First-principles data

| crystal | system | functional | remark | ΔE_ads, reactive, from the gas phase (exothermic < 0) [eV] |
|---|---|---|---|---|
| acetylacetone (enol) adsorbed on Si(110), with one H on each top Si atom | coverage 0.80 per nm², reacted: C5H9O2 (with H from the surface, on Si), 1 C-H bond opened and 1 C-H bond formed | RPBE-D3//r²SCAN+rVV10 | not checked against measurements; other products may be lower | -0.79 |